Q: What does SOGGA give for tetragonal AgAu5Sn2 [I4/mmm]?
A: The E_f is -0.07 eV per atom.

Q: What does r2SCAN+D3(BJ)-ATM give for Ba3CaSe4 [P4/mmm]?
A: The CBM effective mass is 0.43 mₑ.

Task: estimate the GW (G₀W₀@HSE06) result for orthorhombic MgCrO4 (magnesium chromate) [Cmcm].
Answer: calculated VBM–CBM gap 5.17 eV

Q: What does PET-MAD-S 1.6 (machine-learned potential) give for trigonal K2PbSnBi2 [P3m1]?
A: The cell volume per atom is 39.2 A^3/atom.